Simulation summary

## InGaZnO4 (amorphous), Ga atom (bonded to 4 O; 3.55 Å from the defect) at an O vacancy holding two H (charge +2; as one H on metal and a hydroxyl; the missing O was bonded to 2 In, 1 Ga and 1 Zn; nearest metals In at 2.0 Å, Zn at 2.1 Å, Ga at 2.3 Å, In at 2.8 Å and Zn at 3.2 Å)
LAK on r2SCAN geometries results
remark: such values missed their lab check; a learned potential made the glass; the sign means little, as η is near 1
C_Q(⁷¹Ga): 25.0 MHz